{"compound": "diamond (carbon)", "system": "silicon-vacancy complex (Si(C)–Va(C)), charge +1, spin 1/2, about C2h symmetry, nucleus: C with 4 C at 1.53 to 1.54 Å, 2.46 Å from the atom with the most spin, mean of 4 alike", "method": "hybrid DFT (HSE06)", "carbon-13 contact hyperfine coupling [MHz]": 7.23, "dipolar ¹³C hyperfine coupling constant T (A∥ = a_iso + 2T) [MHz]": 2.80, "Voronoi spin population of the atom [electrons]": 0.018, "s-projected spin magnetization within the atom's PAW sphere [electrons]": 0.001, "p-orbital spin population in the atom's PAW sphere [electrons]": 0.013}
{"compound": "4H-carborundum", "space_group": "P6₃mc, #186", "system": "sulfur-vacancy pair (S(C)–Va(Si)), 4H polytype, charge +1, spin 3/2, on the hexagonal site of Si and the quasi-cubic site of C, about Cs symmetry, nucleus: C with 4 Si at 1.88 to 1.90 Å, 2.91 Å from the atom with the most spin, mean of 2 alike", "method": "PBEsol on HSE06 geometries", "remark": "a state with opposed spins is lower; the ground state is unsure", "carbon-13 contact hyperfine coupling [MHz]": 5.39, "dipolar ¹³C hyperfine coupling constant T (A∥ = a_iso + 2T) [MHz]": 1.63, "Voronoi spin population of the atom [electrons]": 0.045}